First-principles data

free-standing (110) slab of tetragonal (P42/nmc) HfO2 with 6 cation layers, Miller indices referred to a 3.6 × 3.6 × 5.2 Å cell, 2 HF adsorbed per 26 Å² surface cell on each side by r2SCAN+rVV10 (remark: not checked against measurements; it may have no barrier to the lower form; only metastable) -> average nearest-neighbour bond length in cation plane 1 counted inwards from the surface (mean of upper and lower faces) 2.165 angstrom, average nearest-neighbour bond length in cation plane 2 counted inwards from the surface (mean of upper and lower faces) 2.123 angstrom, average nearest-neighbour bond length in cation plane 3 counted inwards from the surface (mean of upper and lower faces) 2.146 angstrom
free-standing (010) slab of monoclinic (P21/c) ZrO2 with 5 cation layers, nothing adsorbed on either face by r2SCAN+rVV10 (remark: not checked against measurements; it may have no barrier to the lower form; only metastable) -> mean cation–anion bond length in cation layer 1 (numbered from the higher-vacuum-level side) 2.092 angstrom, mean cation–anion bond length in cation layer 2 (numbered from the higher-vacuum-level side) 2.146 angstrom, mean cation–anion bond length in cation layer 3 (numbered from the higher-vacuum-level side) 2.141 angstrom, mean cation–anion bond length in cation layer 4 (numbered from the higher-vacuum-level side) 2.149 angstrom, mean cation–anion bond length in cation layer 5 (numbered from the higher-vacuum-level side) 2.068 angstrom
isolated slab with 7 metal-atom layers built from bulk antipolar Pbca Hf0.5Zr0.5O2 in the (210) orientation, pristine surface, alternating planes of hafnium and zirconium, indexed using lattice parameters 10.0, 5.2 and 5.1 Å by r2SCAN+rVV10 (remark: not checked against measurements) -> mean cation–anion bond length in cation layer 1 (numbered from the higher-vacuum-level side) 2.040 angstrom, mean cation–anion bond length in cation layer 2 (numbered from the higher-vacuum-level side) 2.143 angstrom, mean cation–anion bond length in cation layer 3 (numbered from the higher-vacuum-level side) 2.141 angstrom, mean cation–anion bond length in cation layer 4 (numbered from the higher-vacuum-level side) 2.141 angstrom, mean cation–anion bond length in cation layer 5 (numbered from the higher-vacuum-level side) 2.137 angstrom, mean cation–anion bond length in cation layer 6 (numbered from the higher-vacuum-level side) 2.138 angstrom
suspended 4-cation-layer-thick TiO2 membrane cut parallel to the (112) plane of anatase (I41/amd), nothing adsorbed on either face by r2SCAN+rVV10 (remark: not checked against measurements) -> average nearest-neighbour bond length in cation plane 1 counted inwards from the surface (mean of upper and lower faces) 1.855 angstrom, average nearest-neighbour bond length in cation plane 2 counted inwards from the surface (mean of upper and lower faces) 1.937 angstrom
free-standing GeO2(001) thin film (rutile, P42/mnm, 3 cation layers), pristine surface, fixed symmetry by r2SCAN+rVV10 (remark: not checked against measurements; keeps its phase only while its symmetry is held) -> average nearest-neighbour bond length in cation plane 1 counted inwards from the surface (mean of upper and lower faces) 1.801 angstrom, average nearest-neighbour bond length in cation plane 2 counted inwards from the surface (mean of upper and lower faces) 1.940 angstrom